Simulation summary

crystal	symmetry	case	functional	remark	γ_surf [J/m²]	observed
PdP2(100) surface	C2/c, monoclinic	11.8 Å thick	r2SCAN	-	1.13	-
PdAu(11-20) surface	R-3m, rhombohedral	9.9 Å thick	EAM (force field)	-	1.43	-
CuO(101) surface	P42/mmc, tetragonal	10.3 Å thick	r2SCAN	doubtful: it includes the strain energy of another functional's geometry	0.84	-
SiC(11-20) surface	P-6m2, hexagonal	9.3 Å thick	PET-OMat-S (machine-learned potential)	-	2.09	SiC (hexagonal, P63mc): mean surface energy = 3 J/m²
HfWN2(11-20) surface	P-6m2, hexagonal	5.8 Å thick	PET-OMat-S (machine-learned potential)	-	1.94	-
Pt3Se4Te2	C2/m	(100) surface, 13.4 Å film	MACE-MPA-0 (machine-learned potential)	-	0.62	-
ordered Al0.5In0.5N(110) surface	P4/mmm, tetragonal	6.6 Å thick	revTPSS	doubtful: it includes the strain energy of another functional's geometry	0.73	-
FeB-type MnB(001) surface	Pnma, orthorhombic	4.1 Å thick	LDA	doubtful: it includes the strain energy of another functional's geometry	3.99	-
rutile HfO2(100) surface	-	12.0 Å thick	LDA	doubtful: it includes the strain energy of another functional's geometry	1.63	-
PtInGa	F-43m	(110) surface, 10.9 Å film	revPBE	doubtful: it includes the strain energy of another functional's geometry	0.75	-
Sn2GeSeTe2(010) surface	P21/m, monoclinic	6.5 Å thick	SevenNet-0 (machine-learned potential)	-	0.23	-
antifluorite Li2Se(111) surface	Fm-3m, cubic	6.9 Å thick	PET-MAD-S 1.6 (machine-learned potential)	-	0.35	-
YRu2P2(100) surface	I4/mmm, tetragonal	6.0 Å thick	MACE-MPA-0 (machine-learned potential)	-	1.67	-
SrSi2(11-20) surface	R-3m, rhombohedral	7.8 Å thick	PET-MAD-S 1.6 (machine-learned potential)	-	0.99	-
Sr2ZrTiO6	I4/m	(100) surface, 11.2 Å film	PBE	doubtful: it includes the strain energy of another functional's geometry	0.98	-
HfZrCN(11-20) surface	R3m, rhombohedral	9.8 Å thick	PBE	-	3.07	-
Pb6S5Se	C2/m	(100) surface, 19.2 Å film	r2SCAN	doubtful: it includes the strain energy of another functional's geometry	0.45	-
Ti2CuAl3(010) surface	Cm, monoclinic	7.7 Å thick	SevenNet-0 (machine-learned potential)	-	1.56	-
CaNi2Si(10-10) surface	P63/mmc, hexagonal	6.8 Å thick	PBEsol	-	1.86	-
Ta3Ge4Si2(001) surface	C222, orthorhombic	6.7 Å thick	r2SCAN	doubtful: it includes the strain energy of another functional's geometry	1.90	-
Ni2Ge(001) surface	Pnma, orthorhombic	14.5 Å thick	LDA	doubtful: it includes the strain energy of another functional's geometry	2.37	-
half-Heusler MnCoSb(110) surface	-	6.2 Å thick	PBE	-	1.39	-
EuGe2-type CaSi2(11-20) surface	-	9.7 Å thick	MACE-MPA-0 (machine-learned potential)	-	0.80	-
InBP2(11-20) surface	R3m, rhombohedral	5.4 Å thick	PET-OMat-S (machine-learned potential)	-	0.14	-